Simulation summary

TiRh (P4/mmm); r2SCAN; ρ × λ (worst axis): 8.58 ×10⁻¹⁶ Ω m²
Ba3N2Si2 (P21/m, #11); r2SCAN+rVV10; average volume of barium atoms by Bader partitioning: 28.1 Å³; average volume of silicon atoms by Bader partitioning: 27.1 Å³; average volume of nitrogen atoms by Bader partitioning: 18.6 Å³
C20H36Sn2 (P-1, #2); r2SCAN+rVV10; C45: -0.3 GPa; C46: -1.4 GPa; C56: -0.9 GPa
Cr2Na2NpS6 (C2/m, #12); r2SCAN; mean net atomic charge of Na from Bader analysis: 0.87 e; mean net atomic charge of Cr from Bader analysis: 1.41 e; mean net atomic charge of Np from Bader analysis: 2.01 e; mean net atomic charge of S from Bader analysis: -1.09 e